Simulation summary

PBE+D3(BJ) predicts that hafnium titanium sulfide (HfTiS4) (P-3m1, #164) ([0001] axis strained uniaxially by +1.2%) (remark: without LO-TO splitting) has a top zone-centre optical mode of 358 cm-1. GGA-PBEsol predicts that AgNaH2O2 (Pma2, #28) (remark: without LO-TO splitting) has a top zone-centre optical mode of 3511 cm-1. GGA-PBE gives barium hafnium titanium selenide (Ba2HfTiSe6) (P-3m1, #164) a DOS near EF (about ±0.2 eV) of 0.281 states/eV per atom. GGA-PBE predicts that RuCaO2Se (P4/mmm, #123) (at a pressure of 15 GPa) has a cell parameter a of 3.825 angstrom, a cell parameter along the c axis of 4.949 angstrom, a density ρ of 5.781 g/cm3 and an average nearest-neighbor distance of 2.183 angstrom.